Calculated properties

crystal; space group; case; method; remark; result
Y6RhIn2; P-62m; neutral In antisite on the Y site (14-fold site), 27-atom supercell; DFT-PBEsol; -; density of states within about 0.4 eV of the Fermi level 1.181 states/eV per atom
Au4In4Sn3Sb; P1; -; mBEEF; -; density of states within about 0.4 eV of the Fermi level 0.365 states/eV per atom
Cu3Zn; I4/mmm; Au at the Cu position (site 2 of 2), substitution level 1/24; DFT-PBEsol; -; density of states within about 0.4 eV of the Fermi level 0.278 states/eV per atom
Sr5Si2As; I4/mcm; -; DFT-r2SCAN; -; density of states within about 0.4 eV of the Fermi level 0.307 states/eV per atom
A-site-ordered perovskite CaPd3V4O12; -; -; DFT-r2SCAN; -; "density of states within about 0.4 eV of the Fermi level 0.420 states/eV per atom; spin polarisation near the Fermi level 81.27 %; largest spin moment on one atom 0.945 μB"
MgCu2SbS4; I-42m; neutral missing Mg atom, 32-atom supercell; r2SCAN+D3(BJ)+SOC; -; density of states within about 0.4 eV of the Fermi level 0.231 states/eV per atom
W5Al2C3; R-3m; -; DFT-PBEsol; doubtful: the cell's symmetry or starting geometry may have kept it from a lower structure; density of states within about 0.4 eV of the Fermi level 0.636 states/eV per atom
Ca2Zn4AlGe3; P-4m2; Si at the Ge position (5-fold site), substitution level 1/12; DFT-HSE06; -; density of states within about 0.4 eV of the Fermi level 0.161 states/eV per atom